clean α-Al₂O₃(0001) surface, ordered monolayer of the alcohol C18H38O (R-OH → RO* + H*, R = octadecyl, H* on a surface anion), surface density 5.11 molecules per nm², 1 in each cell by rev-vdW-DF2 (remark: this kind of calculation missed its lab check) => height of the monolayer's topmost atom above that of the uncoated surface, excluding hydrogen atoms 22.0 Å
clean Cu₂O(111), ordered monolayer of the phosphonic acid C10H6F17O3P (R-PO(OH)2 → RPO3H* + H*, R = 1H,1H,2H,2H-perfluorodecyl, H* on a surface anion), surface density 3.23 molecules per nm², 1 in each cell by rev-vdW-DF2 (remark: this kind of calculation missed its lab check; a non-stoichiometric surface may be more stable; includes a rearrangement of the surface) => height of the monolayer's topmost atom above that of the uncoated surface, excluding hydrogen atoms 13.7 Å